{"formula": "formation of 2 O* from surface-bound O2 on the (0001) facet of Ru with 1.3 Cp rings per nm² already adsorbed", "case": "1.59 nm² cell", "xc": "harmonic transition-state theory on optB88-vdW//rev-vdW-DF2", "remark": "the same calculation in rev-vdW-DF2 missed its lab check on clean surfaces' barriers; an adsorbed state may be short-lived; it may split as it lands", "base-10 logarithm of the forward reaction rate constant in s⁻¹ at 200 °C": 13.0, "base-10 logarithm of the forward reaction rate constant in s⁻¹ at 300 °C": 13.1, "base-10 logarithm of the forward reaction rate constant in s⁻¹ at 400 °C": 13.1}
{"formula": "β-Ga2O3:W (C2/m) with [W] = 3.2×10²¹ cm⁻³ (8.33% of the Ga sites)", "case": "periodic array of neutral dopants, site beside 6 O, at the undoped r2SCAN lattice, site symmetry m, no spin-orbit coupling", "xc": "r2SCAN", "remark": "not checked against measurements; dopant states pin the Fermi level, so the carrier count is an estimate", "total spin moment per impurity [μB]": 2.93, "atom-resolved magnetic moment M(W) [μB]": 2.24, "magnetic moment on the atoms neighboring W [μB]": 0.12}
{"formula": "H2PO4⁻-promoted Si–O bond hydrolysis of the SiO2 cluster model Si(OH)F2-OSiH3 in water", "case": "3 further explicit waters, etchant at 1 mol/L, associative path", "xc": "ωB97M-V/SMD//B3LYP-D4", "remark": "this method missed its lab check; in ωB97M-V/SMD it lies below a neighboring minimum, so is no barrier from that side", "Gibbs free energy of TS3 (H transfer) relative to the separated reactants at 25 °C [kJ/mol]": 30.3}
{"formula": "m-hafnium(IV) oxide", "case": "O_i, charge -2, atom: O with 3 Hf at 2.07 to 2.17 Å and 5 O at 2.34 to 2.60 Å, part of the defect", "xc": "HSE06 ΔSCF on r²SCAN geometries", "remark": "such values missed their lab check", "O 1s core-level shift with respect to the site-averaged pristine bulk value [eV]": -1.56}
{"formula": "F-terminated α-Al2O3(0001) (15.3 F/nm²)", "case": "reaction Al* + F* + Si(CH3)3(OCH3)(g) → Al(OCH3)* + SiF(CH3)3(g) at a top Al atom (originally bonded to 3 O and 3 F), 1.37 nm² cell", "xc": "rev-vdW-DF2//r²SCAN+rVV10", "remark": "not checked against measurements", "reaction energy for uptake of the ligand [eV]": -0.38}
{"formula": "Pca2₁ Hf0.5Zr0.5O2 with 3.12% Mg on cation sites, compensated by vacancies on 1.56% of O sites", "case": "(111) film at +3% biaxial strain, one quasi-random Zr16Hf15MgO63 cell, uniform polarization reversal with the polar and spacer layers swapping roles", "xc": "r²SCAN+rVV10", "remark": "not checked against measurements", "energy difference between the reversed and initial states at fixed dopant positions [meV per formula unit]": 8.8, "spontaneous polarization P_s (half the switched charge along c) [μC cm⁻²]": 40.5, "OOP spontaneous polarization [μC cm⁻²]": 22.8}
{"formula": "BN", "sg": "F-43m", "case": "As on B's site", "xc": "r2SCAN", "Bader charge of the As atom in charge state +2 [e]": 2.45, "Bader charge of the As atom in charge state +1 [e]": 2.03, "Bader charge of the As atom in charge state 0 [e]": 1.64}
{"formula": "decomposition of the TiI adsorbate to Ti and I adatoms on aluminum-terminated Al3Ti(110)", "xc": "rev-vdW-DF2", "remark": "this method puts whole depositions too far uphill", "ΔE of reaction with adsorbates at infinite separation [eV]": 0.76}
{"formula": "a free-standing (-111) film of 6 cation layers cut from monoclinic (P21/c) Hf0.5Zr0.5O2", "case": "Hf and Zr in alternate planes, bare, doped with 2 Gd for Hf and 1 O vacancy per 44 Å² cell, dopants in the middle layers", "xc": "PBEsol on r²SCAN+rVV10 geometries", "remark": "not checked against measurements", "energy of solution of bixbyite Gd2O3 with formation of monoclinic HfO2 [eV per Gd]": 0.687, "absolute difference in vacuum-level step between the doped and undoped films [eV]": 0.44}
{"formula": "hafnium(III) nitride", "sg": "Fm-3m", "case": "Si randomly substituted for Hf, 2.9 per 100 lattice sites, or 6% of the Hf sites", "xc": "PBEsol", "root-mean-square displacement of atoms from their ideal lattice positions [angstrom]": 0.10, "largest principal strain against the perfect crystal at equal volume (in any cell, uncertain by up to 2 points) [%]": 0.2}
{"formula": "low-density amorphous InGaZnO4 (5.24 g/cm³)", "case": "O atom (bonded to 1 In and 2 Ga; 2.91 Å from the defect) at interstitial H (charge +1; as a hydroxyl; nearest metals Zn at 2.4 Å, In at 2.5 Å, In at 2.7 Å, In at 2.7 Å and Zn at 3.6 Å)", "xc": "r2SCAN", "remark": "such values missed their lab check; a learned potential made the glass", "nuclear quadrupole coupling constant C_Q of ¹⁷O [MHz]": 5.01, "asymmetry η_Q of the quadrupole coupling tensor": 0.31}
{"formula": "Σ29 symmetric tilt GB with boundary plane (423) and rotation axis [11-2] in face-centred cubic Au", "xc": "PBEsol", "remark": "not checked against measurements", "work of separation per unit area [J m⁻²]": 1.77}
{"formula": "a shorted capacitor of polar (Pca21) Hf0.5Zr0.5O2 (001) between Ir(110) electrodes", "case": "8 cation planes thick, ordered alloy, fcc Ir strained to fit the film, abrupt single-domain model, polarization counted from cubic fluorite, polarized from bottom to top, with one O vacancy in the outermost layer at the bottom interface, one per 79 Å², neutral cell", "xc": "PBEsol on r²SCAN+rVV10 geometries", "remark": "not checked against measurements", "uncorrected vacancy formation energy referenced to O2 at 0 K [eV]": 3.16}
{"formula": "gas-phase reaction RhCp(cod) + NH3 → Rh(NH2)(cod) + CpH", "case": "cod: 1,5-cyclooctadiene", "xc": "PBE0-D3(BJ)", "remark": "not checked against measurements", "reaction enthalpy at 298 K [kJ/mol]": 206.6, "entropy change of the reaction at 298 K and 1 bar [J/(mol K)]": 35}
{"formula": "gold dialuminide", "sg": "Fm-3m", "case": "fluorite-type structure, in tension along [111], other stresses relaxed", "xc": "r2SCAN", "volumetric strain at a tensile strain of 1% [%]": 0.4, "volumetric strain at a tensile strain of 2.5% [%]": 0.9, "volumetric strain at a tensile strain of 5% [%]": 1.9, "volumetric strain at a tensile strain of 7.5% [%]": 3.0, "volumetric strain at a tensile strain of 10% [%]": 4.0, "volumetric strain at a tensile strain of 12.5% [%]": 5.1}
{"formula": "atomic Co adsorbed on Co/Si-terminated CoSi(100) precovered with 13.7 Si per nm²", "case": "1.17 nm² cell", "xc": "optB88-vdW//rev-vdW-DF2", "remark": "the same calculation in rev-vdW-DF2 missed its lab check on clean surfaces", "formation energy with solid elemental Co as reference [eV]": -0.27, "coverage-induced change in adsorption energy from the clean surface (positive if weaker) [eV]": -1.35}
{"formula": "Al_S point defect in suspended monolayer 2H-WS2", "xc": "dielectric-dependent range-separated hybrid r²SCAN", "remark": "such values missed their lab check", "(1-/2-) double acceptor level above the valence band [eV]": 2.98, "(1-/2-) double acceptor level below the conduction band [eV]": -0.06, "defect level ε(-1/-2) with respect to the vacuum level [eV]": -3.45}
{"formula": "wurtzite ZnO", "sg": "P63mc", "case": "As on Zn's site, charge +1", "xc": "PBEsol", "remark": "rough, as an atom is too loosely held to be harmonic; rough, as it relaxed to another structure than r2SCAN's; that move may be an artifact of one k-point", "smallest eigenvalue of the on-site force-constant matrix of As [eV/Å²]": 14.2, "intermediate principal value of the onsite force-constant tensor Φ_ii of the arsenic atom [eV/Å²]": 14.5, "on-site IFC of As (stiffest axis) [eV/Å²]": 15.0}
{"formula": "bare AlN(10-10)", "case": "surface Al atom (bonded to 3 N, and to N of the adsorbate; 0.1 Å below the adsorbate-free surface's top heavy atom) beside intact adsorbed aniline, coverage 1.08 per nm²", "xc": "r²SCAN ΔSCF on r²SCAN+rVV10 geometries", "remark": "its lab check passed, but had no case like this", "ΔE_B(Al 2p3/2) relative to the substrate line [eV]": 0.32, "initial-state component of the Al 2p3/2 binding energy shift with respect to the substrate line [eV]": 0.21, "final-state (screening) contribution to the Al 2p3/2 binding energy shift from the substrate line [eV]": 0.11}
{"formula": "phosphosilicate glass with one P to eight Si (modelled as Si32P4O74)", "case": "reaction Si-O + H2 → Si-H + H-O of one molecule with one Si-O bond, at one 1.62 Å bond picked as typical, with the attacked Si bonded to 4 O, and the leaving O to 2 Si at an angle of 137° to the bond", "xc": "PBE0-D3(BJ) on r²SCAN+rVV10 geometries", "remark": "the glass is a bond-switching model", "calculated supercell bandgap at the Γ point prior to insertion of the molecule [eV]": 7.85, "calculated supercell band gap at Γ with the unreacted molecule nearby [eV]": 7.88, "calculated Γ-point band gap of the cell at the transition state [eV]": 7.77, "calculated zone-center band gap of the reacted supercell [eV]": 7.79}
{"formula": "elementary step CH3C(CH)NH* → CH3C(CH)N* + H* at the Al/Ni-terminated (110) surface of NiAl", "xc": "harmonic transition-state theory on rev-vdW-DF2", "remark": "this method missed its lab check on barriers", "base-10 logarithm of the forward reaction rate constant in s⁻¹ at 200 °C": 0.2, "base-10 logarithm of the forward reaction rate constant in s⁻¹ at 300 °C": 2.4, "base-10 logarithm of the forward reaction rate constant in s⁻¹ at 400 °C": 3.9, "log10 of the backward rate constant in site⁻¹ s⁻¹ at 300 °C and unit coverages": 3.2}
{"formula": "an O vacancy near the interface of amorphous Al2O3 on amorphous In3GaZn2O8", "case": "0.4 Å into the amorphous Al2O3 from interface 1, at a site bonded to 3 Al", "xc": "r2SCAN", "remark": "one site in one model; shallow levels aren't counted; a lower structure may be missing", "q for E_VBM ≤ E_F ≤ E_CBM in a-In3GaZn2O8 [e]": 2}
{"formula": "a-In-Zn-O (cation ratio In:Zn = 1:1)", "case": "O atom (bonded to 1 In and 3 Zn; 3.58 Å from the defect) at an O vacancy (charge +2; the missing O was bonded to 2 In and 2 Zn; nearest metals Zn at 2.3 Å, In at 2.5 Å, In at 2.7 Å, Zn at 3.1 Å and Zn at 3.2 Å)", "xc": "r2SCAN", "remark": "not checked against measurements; a learned potential made the glass; without the cell's charged background, about 0.2 eV higher per unit of positive charge; with the core hole its sign may differ", "O 1s binding energy shift without final-state effects, relative to the O average in the defect-free film [eV]": 0.11, "ΔE_B(O 1s, initial state) with respect to the same site in the defect-free cell [eV]": 0.06}
{"formula": "Zr-doped t-HfO2 (P42/nmc) at 75% of cation sites, with dopants filling successive neighbouring cation planes perpendicular to the polar-phase c axis", "case": "stress-free, Zr24Hf8O64 cell", "xc": "r²SCAN+rVV10", "remark": "this method missed its lab check", "tr(ε^S)/3 (static, relative)": 54.1, "lowest principal low-frequency permittivity at constant strain, electronic plus ionic": 18.0, "middle eigenvalue of the static dielectric tensor at fixed strain": 70.6, "ε_max^S (static, largest principal value)": 73.6}